Calculated properties

- amorphous In-Ga-Zn oxide (In:Ga:Zn = 2:1:3), H atom (neighbours Zn at 1.65 Å (which has 3 O), Zn at 1.73 Å (4 O); nearest O at 2.20 and 2.61 Å) at interstitial H (charge -1; as H on metal; nearest metals Zn at 1.6 Å, Zn at 1.7 Å, Ga at 2.5 Å, Zn at 2.5 Å and Ga at 3.0 Å): HSE06 on r2SCAN geometries (remark: such values missed their lab check, which had only other elements; a learned potential made the glass; usually not the lowest form at this charge) ²H quadrupolar coupling constant (C_Q) 0.043 MHz, electric field gradient asymmetry parameter 0.83